Task: estimate the r2SCAN meta-GGA result for Mg2ZnTeS2 (Cmc21).
Answer: atomic volume 24.7 Å³ per atom

Q: What does DFT (PBEsol) give for helium at an interstitial site in ScTc4Ge2 (P42/mnm)?
A: The He binding energy (one added atom) is -2.18 eV, the V(host + one He atom) − V(host) is 4.7 Å3 and the He-induced change in net cell magnetic moment (one atom added) is 0.00 Bohr magnetons.

Task: estimate the HSE06 hybrid DFT result for LiBa3Cu2Se3F3 (Pmmn).
Answer: theoretical minimum vertical gap between the valence and conduction bands 3.02 eV, theoretical band gap including spin-orbit coupling 2.94 eV, mass density 5.56 g/cm^3 and energy relative to the most stable decomposition products 10 meV/atom

Q: What does r2SCAN meta-GGA give for Li6MgZnP (P3m1)?
A: The shear modulus G is 14 GPa and the modulus of elasticity in tension is 37 GPa.

Task: estimate the r2SCAN meta-GGA result for ScNb2Os4Al (P4/mmm).
Answer: shear modulus G 136 GPa and modulus of elasticity in tension 346 GPa

Q: What does OFR2 give for Ti2BiAs (P63/mmc)?
A: The ΔEf is -0.66 eV atom⁻¹.

Q: What does r2SCAN+rVV10 give for Rb4Gd2MgHfO8 (Cmcm)?
A: The atomic volume is 16.0 Å³ per atom.

Q: What does r2SCAN meta-GGA give for Hf16AgC12S8 (R-3m)?
A: The theoretical Eg is 0.00 eV.

Task: estimate the r2SCAN meta-GGA result for Ir5Si11 (Im-3m).
Answer: magnetic moment per atom 0.00 μB per atom

Q: What does r2SCAN meta-GGA give for HfNiGe (F-43m)?
A: The magnetic moment per atom is 0.00 μB per atom.

Task: estimate the r2SCAN meta-GGA result for copper at an interstitial site in Li3Zn4NbS8 (P-4) (remark: with one Li atom pushed out of its site).
Answer: V(host + one Cu atom) − V(host) -1.6 Å3

Q: What does r2SCAN+rVV10 give for CsSi (I41/acd)?
A: The mass density is 3.66 g/cm^3, the energy relative to the most stable decomposition products is 5 meV/atom and the cohesive energy is 2.99 eV atom⁻¹.